At the DFT (PBE) level, monoclinic VTi3Si3Ge [Pm] ((010)-plane biaxial strain: +2%) shows a computed band gap Eg of 0.00 eV.
According to r2SCAN meta-GGA, monoclinic Fe2CrLi3O6 [C2/m] has a magnetization M of 0.00 μB/atom.
At the DFT (PBE) level, tetragonal TaHfO4 [I4_1/a] shows a formation enthalpy of -2.89 eV/atom.
At the PBE+D3(BJ) level, hexagonal WTaS2Se2 [P-6m2] (at 2 gigapascals) shows a volume per atom of 18.7 A^3/atom.
According to EAM (force field), orthorhombic FeMo [Cmme] (+2% uniaxial deformation along [100]) has a total energy per atom referenced to zero strain of 3.867 meV atom⁻¹ and a tension-positive uniaxial stress of 4.457 GPa.
According to MS2, CdSnSSe [P4/mmm] (on the lattice of PbSnSSe) has a mean density of states in a window of roughly ±0.2 eV centred on EF of 0.169 states/eV per atom and a mean Fermi velocity ⟨vF⟩ of 6.644 10⁵ m/s.
At the PET-MAD-S 1.6+D3(BJ) (machine-learned potential) level, tetragonal CaSe2 [I4/mmm] (+2% uniaxial deformation along [001]) shows a volume per atom of 26.5 A^3/atom.
At the PET-OMAD-S (machine-learned potential) level, cubic NbN shows a formation enthalpy of -1.18 eV/atom. Measurements on NbN (phase not stated) find a formation enthalpy of -236.4 kJ/mol (298.15 K).
At the PET-MAD-S 1.6+D3(BJ) (machine-learned potential) level, InBNP [P3m1] (-2.4% biaxial strain in the (0001) plane, other dimensions held) shows a total energy per atom referenced to zero strain of 16.78 meV atom⁻¹ and a half-trace of the in-plane stress tensor (compression negative) of -8.687 GPa.
According to DFT (PBEsol), WMoSi4 [C2/m] has a shortest W–X distance (X in the first shell) of 2.609 Å and a longest W bond length in the first coordination shell of 2.620 Å.
According to HSEsol, PbTiO3 [P4mm] (+3.6% biaxial strain in the (001) plane, other dimensions held) has a computed minimum direct band gap of 3.123 eV.
According to DFT (PBEsol), cubic Ag6MgCl8 [Fm-3m] ((110)-plane biaxial strain: +0.8%) has a computed minimum direct band gap of 0.943 eV.